orthorhombic HfNbCSi (Pmn2<sub>1</sub>)
functional: PBEsol
phonon-limited resistivity at 300 K: 80.9 μΩ cm

tetragonal PtPdNi<sub>2</sub>Si<sub>2</sub> (P4mm), uniaxial [001] strain of +0.8%
functional: r2SCAN
phonon-limited resistivity at 300 K: 11.5 μΩ cm

Sc2GaAl3 (R-3m)
functional: r2SCAN
phonon-limited resistivity at 300 K: 17.8 μΩ cm

Y2NiCu (Amm2), on the lattice of La2NiCu
functional: PBEsol
phonon-limited resistivity at 300 K: 32.1 μΩ cm

orthorhombic NiSi (Pmmn), using the NiAl cell parameters
functional: r2SCAN
phonon-limited resistivity at 300 K: 14.9 μΩ cm
lab value: unstrained NiSi (Pnma): resistivity 10.5 μΩ cm (298 K)

Ta4InGeN2 (P-6m2)
functional: PBEsol
phonon-limited resistivity at 300 K: 33.4 μΩ cm

MgAuCu2 (I4/mmm)
functional: PBEsol
phonon-limited resistivity at 300 K: 4.0 μΩ cm

rhombohedral Ca<sub>2</sub>Pd<sub>3</sub>Sb (R-3m)
functional: r2SCAN
phonon-limited resistivity at 300 K: 16.5 μΩ cm

ZrNiZnAl (P-6m2)
functional: PBEsol
phonon-limited resistivity at 300 K: 36.7 μΩ cm

trigonal Ta<sub>3</sub>TiC<sub>2</sub>Sn<sub>2</sub> (P3m1)
functional: r2SCAN
phonon-limited resistivity at 300 K: 20.2 μΩ cm

Ta₂NbWRu₂ (#65)
functional: r2SCAN
phonon-limited resistivity at 300 K: 29.7 μΩ cm

orthorhombic Ti<sub>2</sub>TaAl<sub>5</sub> (Pmmm)
functional: PBEsol
phonon-limited resistivity at 300 K: 14.1 μΩ cm

tetragonal WNb (P4<sub>2</sub>/mmc)
functional: PBEsol
phonon-limited resistivity at 300 K: 53.6 μΩ cm

tetragonal Ti<sub>3</sub>WIn<sub>2</sub> (P4/mmm)
functional: PBEsol
phonon-limited resistivity at 300 K: 70.0 μΩ cm

tetragonal Cu<sub>3</sub>Si (I4/mmm)
functional: PBEsol
phonon-limited resistivity at 300 K: 5.8 μΩ cm
lab value: Cu3Si (phase not stated): resistivity 53 μΩ cm (film, 293 K)

trigonal In<sub>2</sub>AlP<sub>3</sub> (P-3m1)
functional: PBEsol
phonon-limited resistivity at 300 K: 43.5 μΩ cm

trigonal BaLaZn<sub>2</sub>Si<sub>2</sub> (P-3m1)
functional: PBEsol
phonon-limited resistivity at 300 K: 78.1 μΩ cm

tetragonal Ti<sub>3</sub>Zn (I4/mmm)
functional: PBEsol
phonon-limited resistivity at 300 K: 50.2 μΩ cm

La2AgSn3 (Cm)
functional: r2SCAN
phonon-limited resistivity at 300 K: 96.2 μΩ cm

tetragonal Pd<sub>2</sub>Si (P4/nmm)
functional: PBEsol
phonon-limited resistivity at 300 K: 19.7 μΩ cm
lab value: Pd2Si (P-62m): resistivity 30 μΩ cm

hexagonal Ru<sub>7</sub>Al (P-6m2)
functional: PBEsol
phonon-limited resistivity at 300 K: 12.1 μΩ cm

tetragonal NbTi<sub>2</sub>Ru (P4/mmm)
functional: PBEsol
phonon-limited resistivity at 300 K: 27.5 μΩ cm

tetragonal Ti<sub>2</sub>Mo<sub>2</sub>Rh (I4/mmm)
functional: PBEsol
phonon-limited resistivity at 300 K: 14.0 μΩ cm

orthorhombic ordered Zr<sub>0.25</sub>Hf<sub>0.75</sub>C (Pmmm), using the ZrNb<sub>3</sub>C<sub>4</sub> cell parameters
functional: PBEsol
phonon-limited resistivity at 300 K: 10.5 μΩ cm